r2SCAN meta-GGA gives Au substituting for Ni in Co5NiGe2Si4 [Pmm2] (1 in 4) an average DOS within approximately ±0.4 eV of the Fermi level of 0.390 states/eV per atom, a spin polarisation in the vicinity of the Fermi level of -14.30 %, a net μ_spin per cell of 11.15 Bohr magnetons and a maximum site-projected spin moment of 0.777 Bohr magnetons.
GGA-PBEsol gives WFe3Si2 [P4/mmm] (remark: doubtful: two programs disagree under PBEsol) an index of refraction n for 589 nm light of 3.966, an extinction coefficient κ (λ = 589 nm) of 3.181 and an extinction coefficient κ (λ = 193 nm) of 2.080.
HSEsol+SOC gives a BaIrPdIn2(100) slab [P4/nmm] (7.0 Å thin film) a theoretical electronic band gap of 0.00 eV.
r2SCAN meta-GGA gives a slab model of the (010) surface of Y3Si (ca. 14 Å thick, outermost yttrium exchanged for scandium) an E_vac − EF of 3.14 eV.
vdW-DF-C09 gives La2IrNi4Sb3 [P-4m2] (remark: doubtful: it includes the strain energy of another functional's geometry) a formation energy of -0.50 eV atom⁻¹.
GW (G0W0 from r2SCAN) predicts that a SrSiAs2(110) slab [I-42d] (10.1 Å thin film) has a theoretical Eg^dir of 2.587 eV.
GGA-PBEsol predicts that ScWCr4 [F-43m] has a polycrystalline Poisson's ratio ν (Hill average) of 0.330.
GGA-PBEsol gives a LaCuCoP2(100) slab [I-4m2] (5.9 Å thin film) an E_vac − EF of 3.92 eV.
r2SCAN meta-GGA predicts that Ti8MoSi3C3 [Cmcm] (dopants on mutually distant sites) has a shortest Mo···Mo pair distance d_min of 4.232 Å.
HSE06 hybrid DFT predicts that S substituting for N in TiMoCN [P63mc] (1 in 8) has an average DOS within approximately ±0.4 eV of the Fermi level of 0.220 states/eV per atom, a spin polarisation in the vicinity of the Fermi level of 11.12 %, a net μ_spin per cell of 9.253 Bohr magnetons and a maximum site-projected spin moment of 0.566 Bohr magnetons.
PET-OMAD-S+D3(BJ) (machine-learned potential) gives selenium-site phosphorus (PSe) (site 5 of 5) in Ga5Al3Te3Se5 [P3m1] (substitution level 1/15) a substitutional energy of 1.11 eV.
GGA-PBEsol gives a neutral S vacancy (next to 3 Mg and 1 Zn) in Mg2HgZn2S5 [Cm] (30-atom cell) a theoretical widest gap in the density of states around EF of 1.208 eV and a theoretical energy gap between occupied and unoccupied states of 1.208 eV.
rVV10 predicts that YTa7Se4 [Amm2] (intermediate defect pair) (remark: doubtful) has a pair interaction energy (negative = attractive) of 0.108 eV.
r2SCAN meta-GGA gives a neutral carbon interstitial (C_i) in Mo2Cr3Fe [R-3m] (periodic cell with 24 atoms) an average DOS within approximately ±0.4 eV of the Fermi level of 1.044 states/eV per atom.
GGA-PBEsol predicts that a neutral antimony self-interstitial (Sb_i) in LaMnSbO6 [P312] (27-atom cell, μi = μi(pure element)) has a formation enthalpy of 5.06 eV.
r2SCAN meta-GGA predicts that Zr substituting for Hf in HfPdCuGa [F-43m] (1 in 8) has a substitutional energy of -0.15 eV.
r2SCAN+D3(BJ)+SOC predicts that a W4AlSe8(001) slab [F-43m] (10.1 Å thin film) (remark: doubtful: it includes the strain energy of another functional's geometry) has a surface energy γ of 0.61 J m-2.
B3LYP gives a neutral missing magnesium atom (VMg) (site 1 of 2) in MgHg2Te3 [P3m1] (periodic cell with 48 atoms) (remark: doubtful: the run may have ended in a false, metastable or unconverged electronic or spin state) a theoretical widest gap in the density of states around EF of 0.378 eV, a net μ_spin per cell of 0.000 Bohr magnetons and a maximum site-projected spin moment of 0.050 Bohr magnetons.
HSE06 hybrid DFT predicts that Cd substituting for Au in Au3Cu [Pm-3m] (1 in 24) has a substitutional energy of -0.33 eV.
r2SCAN+D3(BJ)-ATM predicts that Rb2Hg3Sn2S8 [P-1] has a cell volume per atom of 28.5 Å^3/atom.
GGA-PBEsol gives a ScIn3GaN5(11-20) slab [R3m] (5.2 Å thin film) an ionization energy of 4.78 eV.
GGA-PBEsol predicts that the (10-10) surface of RuCoCu [P-3m1] (8.9 Å film) has an average nearest-neighbour interatomic distance of 2.443 Å, a z_max − z_min of the slab's atomic positions of 7.883 Å and a shortest nearest-neighbor distance of 2.302 Å.
HSE06 hybrid DFT gives the (11-20) surface of KCaSbI6 [P312] (7.8 Å film) an electron affinity χ of 3.67 eV.
HSE06 hybrid DFT gives MgPt5Zn4 [P4/mmm] (remark: doubtful: it includes the strain energy of another functional's geometry) a formation energy of -0.78 eV atom⁻¹.
r2SCAN+SOC predicts that a TiTa5W6(001) slab [Immm] (6.8 Å thin film) has an E_vac − EF of 4.92 eV.
GGA-PBEsol predicts that a FeB-type ZrGe(001) slab (10.7 Å thin film) has a theoretical electronic band gap of 0.00 eV. Experiment gives bulk ZrGe (Pnma) a band gap of 0 eV (metallic, no gap).
r2SCAN meta-GGA predicts that a TaRh3(0001) slab [P6_3/mmc] (6.6 Å thin film) has an E_vac − EF of 5.00 eV.
HSE06 hybrid DFT predicts that a neutral missing nitrogen atom (VN) (site 1 of 7) in Al8N7P [Cm] (periodic cell with 32 atoms) (remark: doubtful) has a theoretical widest gap in the density of states around EF of 0.444 eV.
r2SCAN meta-GGA predicts that VMoMn2Co12 [Imm2] (remark: doubtful) has a unit cell dimension a of 5.012 Å, a lattice parameter b of 8.325 Å, a cell parameter along the c axis of 8.716 Å, a mean nearest-neighbour (NN) distance of vanadium for a coordination number of 12 of 2.519 Å and a mean nearest-neighbour (NN) distance of molybdenum for a coordination number of 12 of 2.551 Å.
GGA-PBEsol gives Ca6SeS5 [C2/m] a formation energy of -2.17 eV atom⁻¹.
DFT-LDA gives a HfCoSi(010) slab [Pnma] (5.7 Å thin film) (remark: doubtful: it includes the strain energy of another functional's geometry) a surface energy γ of 2.80 J m-2.
r2SCAN+SOC predicts that a neutral ruthenium-on-scandium antisite (RuSc) (next to 4 Pt and 4 Ru) in Sc3Ru2Pt [P-3m1] (periodic cell with 36 atoms) has an average DOS within approximately ±0.4 eV of the Fermi level of 0.435 states/eV per atom.